DFT results

[transition-state theory on rev-vdW-DF2//r²SCAN+rVV10] non-crystalline SiO2 with free OH at an areal density of 1.4 nm⁻², etch step (*O)2SiF2 + Cl2(g) → (*O)SiClF2 + *OCl (Cl2 breaking the Si-O back bond; once the site has reacted with 1 HF), at the Si that starts bonded to F at 1.58, F at 1.58, O at 1.59 and O at 1.60 Å, whose 1.59 Å bond breaks, 1.45 nm² cell (remark: r2SCAN+rVV10 missed its lab check on barriers; a lower path may exist; one patch of a glass that a learned potential made; one site of one small amorphous model; the surface is metastable, as it has a lower form): base-10 logarithm of the reaction rate in s⁻¹ per unoccupied site, starting from the gaseous reactant at 1 Torr and 25 °C = -39.5, base-10 logarithm of the reaction rate in s⁻¹ per unoccupied site, starting from the gaseous reactant at 1 Torr and 250 °C = -21.7, base-10 logarithm of the reaction rate in s⁻¹ per unoccupied site, starting from the gaseous reactant at 1 Torr and 600 °C = -12.0, base-10 logarithm of the first-order rate constant in s⁻¹ for reaction of the adsorbed reactant at 25 °C = -35.1, base-10 logarithm of the first-order rate constant in s⁻¹ for reaction of the adsorbed reactant at 250 °C = -15.1, base-10 logarithm of the first-order rate constant in s⁻¹ for reaction of the adsorbed reactant at 600 °C = -4.4
[transition-state theory on ωB97M-V//r²SCAN+rVV10 with a CCSD(T) cluster correction] H-terminated Ge(111), reaction SiH2Cl2(g) + H* → SiHCl2* + H2(g) (exchange with a surface group; the two bonds swap partners) at a surface Ge atom, 1.25 nm² cell (remark: not checked against measurements): log₁₀ of the rate of crossing the barrier from the gas, per free site, in s⁻¹, at p = 1 Torr and T = 300 °C = -18.6, log₁₀ of the rate of crossing the barrier from the gas, per free site, in s⁻¹, at p = 1 Torr and T = 400 °C = -15.5, log₁₀ of the rate of crossing the barrier from the gas, per free site, in s⁻¹, at p = 1 Torr and T = 500 °C = -13.2, log₁₀ of the first-order rate constant for reaction from the adsorbed state, in s⁻¹, at 300 °C = -9.8, log₁₀ of the first-order rate constant for reaction from the adsorbed state, in s⁻¹, at 400 °C = -6.5, log₁₀ of the first-order rate constant for reaction from the adsorbed state, in s⁻¹, at 500 °C = -4.0
[transition-state theory on rev-vdW-DF2//r²SCAN+rVV10] Si(111) terminated with one H per outermost Si atom, etch step Cl2(g) → Cl (on a further Si) + Cl (on a further Si), with the surface's Si-Si and Si-Si parted (the first reaction of Cl2 near the Si-Si back bond of (*Si)SiCl3; once the site has reacted with 2 HCl), 1.15 nm² cell (remark: r2SCAN+rVV10 missed its lab check on barriers; another bond may react more easily): log10 of the rate per vacant site in s⁻¹ for barrier crossing from the gas phase, 1 Torr and 25 °C = -3.0, log10 of the rate per vacant site in s⁻¹ for barrier crossing from the gas phase, 1 Torr and 250 °C = -0.3, log10 of the rate per vacant site in s⁻¹ for barrier crossing from the gas phase, 1 Torr and 600 °C = 1.3, log10 of the first-order rate constant in s⁻¹ for reaction of the adsorbed reactant at 25 °C = 2.8, log10 of the first-order rate constant in s⁻¹ for reaction of the adsorbed reactant at 250 °C = 6.9, log10 of the first-order rate constant in s⁻¹ for reaction of the adsorbed reactant at 600 °C = 9.1
[transition-state theory on r²SCAN+rVV10] Si0.5Ge0.5(100)-(2×1) with one Cl per dimer atom, etch step (*Si)2GeCl2 + Cl2(g) → (*Si)GeCl3 + *SiCl (Cl2 breaking the Ge-Si back bond; once the site has reacted with 1 Cl2), at a site where one Ge atom starts bonded to Cl at 2.14, Cl at 2.24, Si at 2.37, Si at 2.46 Å, 1.22 nm² cell (remark: this method missed its lab check on barriers; a lower path may exist; includes the strain of a crowded layer; one random arrangement of the alloy): log10 of the rate per vacant site in s⁻¹ for barrier crossing from the gas phase, 1 Torr and 25 °C = -4.7, log10 of the rate per vacant site in s⁻¹ for barrier crossing from the gas phase, 1 Torr and 250 °C = -1.7, log10 of the rate per vacant site in s⁻¹ for barrier crossing from the gas phase, 1 Torr and 600 °C = 0.0, log10 of the first-order rate constant in s⁻¹ for reaction of the adsorbed reactant at 25 °C = 1.8, log10 of the first-order rate constant in s⁻¹ for reaction of the adsorbed reactant at 250 °C = 5.9
[transition-state theory on ωB97M-V//r²SCAN+rVV10] clean GaAs(110), reaction AsH3(g) → AsH2* + H* (dissociative adsorption; AsH2 goes to the Ga atom and H to the As atom) at two bonded surface atoms (bare Ga and bare As), 1.35 nm² cell (remark: r2SCAN+rVV10 missed its lab check on barriers): log₁₀ of the rate of crossing the barrier from the gas, per free site, in s⁻¹, at p = 1 Torr and T = 400 °C = -4.0, log₁₀ of the rate of crossing the barrier from the gas, per free site, in s⁻¹, at p = 1 Torr and T = 550 °C = -2.7, log₁₀ of the rate of crossing the barrier from the gas, per free site, in s⁻¹, at p = 1 Torr and T = 700 °C = -1.8, log₁₀ of the first-order rate constant for reaction from the adsorbed state, in s⁻¹, at 400 °C = 1.7, log₁₀ of the first-order rate constant for reaction from the adsorbed state, in s⁻¹, at 550 °C = 3.6, log₁₀ of the first-order rate constant for reaction from the adsorbed state, in s⁻¹, at 700 °C = 5.0